Computed values

[r2SCAN shifted to the HSE06 gap] RbAl3P6O20 in C2221: onset of direct absorption at 1 per μm = 8.69 eV, computed onset above band gap = 1.14 eV, onset of direct absorption at 10 per μm = 9.60 eV, direct absorption at 589 nm = 0.00 per μm, efficiency of an ideal solar cell 0.5 μm thick by direct absorption = 0.0 %
[r2SCAN shifted to the HSE06 gap] Cs2HfW3O12 in C2: onset of direct absorption at 1 per μm = 4.64 eV, computed onset above band gap = 0.23 eV, onset of direct absorption at 10 per μm = 5.19 eV, direct absorption at 589 nm = 0.00 per μm, efficiency of an ideal solar cell 0.5 μm thick by direct absorption = 0.0 %